Calculated properties

ReSSe (C2/m) by optPBE-vdW (remark: without LO-TO splitting) -> ω_max(Γ) 337 1/cm